Simulation summary

Crystal, Symmetry, Case, Functional, Remark, Result
gaseous MoO2ClI⁻, -, "doublet, anion of: chloroiododioxomolybdenum", ωB97X-D3(BJ), -, oxygen–molybdenum–oxygen angle 117 °
C, "Fd-3m, #227", "Ga on a lattice site (GaC), q = -1, no scattering by free electrons or holes", HSE06 (partly with r2SCAN force constants) + T-matrix and Boltzmann transport, the same calculation in r2SCAN missed its lab check on dopants that give free carriers, "κL at 300 K with 1 × 10¹⁷ defects/cm³ 2590 W m⁻¹ K⁻¹; κ_lat(300 K) at a defect concentration of 1×10¹⁸ cm⁻³ 2400 W m⁻¹ K⁻¹; κph (T = 300 K, n_def = 1 × 10¹⁹ cm⁻³) 1670 W m⁻¹ K⁻¹; lattice thermal conductivity at 300 K for a defect concentration of 1 × 10²⁰ cm⁻³ 631 W m⁻¹ K⁻¹"
gas-phase reaction W(C2Me2)(CO)5 → W(CO)5 + butyne, -, "C2Me2: 2-butyne, butyne: 2-butyne", CCSD(T)//PBE0-D3(BJ), -, ΔH_diss(298 K) of the bond 132.1 kJ mol⁻¹
Co at the (11-21)[1-100] symmetric tilt grain boundary in hcp Ru, -, "substituting for Ru, 2.39 solute atoms per nm²", r2SCAN + Landauer transport, this method missed its lab check on pure metals' clean boundaries; what a magnetic solute adds depends strongly on the functional; the functionals differ on the solute's moment; may not be converged, spin-up resistance-area product 0.950 fΩ m²; spin-resolved specific resistance (spin down) 0.835 fΩ m²